Computed values

PBEsol0 gives V_Ag^{0} (5-fold site) in Ag2CuPO4 (P1) (32-atom supercell) (remark: doubtful) a theoretical widest gap in the density of states around E_F of 1.160 eV and a theoretical energy of the lowest unoccupied state relative to the highest occupied state of 1.160 eV.
DFT (r2SCAN) gives Br_S (5-fold site) in Sc3S4 (scandium sulfide) (P-1) (substitution level 1/16) an electronic density of states near the Fermi level (within about 0.4 eV) of 0.368 states/eV per atom.